Simulation summary

[PBEsol] monoclinic YLu3O3S3 [No. 6]: energy of mixing from Y4O3S3 and Lu4O3S3 in the Pm structure = 0.299 meV/atom